Simulation summary

We ran SOGGA on As4Ba3Mg2 (space group C2/m, monoclinic) (remark: without LO-TO splitting) and found that its highest phonon wavenumber at q = 0 (without LO–TO splitting) is 269 1/cm. We ran rev-vdW-DF2 on Ge2S2SnTe2 (space group Cm, monoclinic) and found that its formation energy per atom is -0.24 eV per atom. We ran GGA-PBEsol on Rh2GaB2 (space group I4/mmm) and found that its atomic volume is 10.9 Å3/atom. We ran PET-MAD-S 1.6+D3(BJ) (machine-learned potential) on ClH6IO2 (space group R3m, rhombohedral) (-2% (0001) biaxial strain) and found that its wavenumber of the lowest-lying optical phonon at the Brillouin zone centre (negative if imaginary) is 68.11 1/cm. When NbO4Sr2 (space group I4/mmm, tetragonal) is calculated with vdW-DF-cx, the atomic volume is 14.7 Å3/atom. We ran HSE06 hybrid DFT on Ga2S3SeZn (space group Cm, monoclinic) and found that its avg. distance from Se to its 3 NNs is 2.429 Å and its avg. distance from S to its 3 NNs is 2.318 Å. We ran GGA-PBEsol on FeGe3Mn4 (space group P4/mmm, tetragonal) (remark: without LO-TO splitting) and found that its highest phonon wavenumber at q = 0 (without LO–TO splitting) is 276 1/cm. We ran GGA-PBEsol on B19 PtTi (space group Pmma, orthorhombic) and found that its formation energy per atom is -0.95 eV per atom. We ran HISS on Mo4Ta (space group R-3m, rhombohedral) and found that its atomic volume is 15.8 Å3/atom. When Al2CoYZn (space group I4mm, tetragonal) is calculated with r2SCAN meta-GGA, the atomic volume is 17.2 Å3/atom. We ran GGA-PBEsol on ScNi2Pb (space group Fm-3m) and found that its bulk modulus B is 130 GPa. When GeIn4Sb2Te (space group I-42m, tetragonal) is calculated with CAM-B3LYP, the theoretical direct gap E_g,dir is 2.336 eV.